Compound	System	Method	Remark	Result
N at a subsurface interstitial site of Rh(100)	1.7 N atoms/nm², most stable site 2.15 to 4.3 Å deep	rev-vdW-DF2	-	largest displacement of a host atom 0.17 Å; strain energy of the host lattice 0.64 eV
atomic hydrogen on Ru(0001)	the most weakly bound atom of an adsorbed layer of 10.5 H atoms/nm² (6 per cell), with the others left on the surface, most stable site	rev-vdW-DF2	metastable, as a structure with another adatom moved lies lower	largest displacement of a host atom (in the cell, from all its H atoms together) 0.05 Å; strain energy of the host lattice (in the cell, from all its H atoms together) 0.07 eV